Calculated properties

Q: What does PBE give for Cd4Se3S (#215)?
A: The θD from elastic constants is 185.1 K.